Computed values

Crystal, Symmetry, Theory, Modulus of rigidity [GPa], Young's modulus of elasticity [GPa], experiment
Mg2AlAsN4, I-4, r2SCAN+rVV10, 87, 222, -
KBaGeNbO6, No. 216, r²SCAN, 119, 294, -
intermetallic La8NiRh5, No. 82, r²SCAN, 16, 44, -
iron aluminum oxide (FeAl2O4), No. 141, r2SCAN+U, 86, 226, "FeAl2O4 (spinel, Fd-3m): shear modulus 83.95 GPa (298 K, Hill average from single-crystal constants, ultrasonic pulse)"
MoO2Cl2, Fmm2, r2SCAN+rVV10, 15, 38, -
Li2VO2F, No. 164, r2SCAN+U, 72, 177, -
Ru2Ga2Ge6Te3, No. 187, r²SCAN, 39, 101, -
lanthanum molybdenum carbide (La3MoC3), No. 176, r²SCAN, 38, 98, -
Mg(VO)2(PO4)2, No. 14, r2SCAN+U, 62, 154, -
calcium magnesium vanadium oxide (Ca5Mg4V6O24), No. 98, r2SCAN+U, 55, 140, -
MgIn2P4, I-42d, r2SCAN+rVV10, 29, 75, -
LaBiO2Te, No. 63, r²SCAN, 37, 95, -
SmPt2B2C, No. 139, r²SCAN, 90, 238, -
intermetallic LaRhSn, No. 189, r²SCAN, 33, 90, -
K2SrBeI4Br2, No. 15, r²SCAN, 4, 12, -
MgCd2P2, P-3m1, r²SCAN, 23, 62, -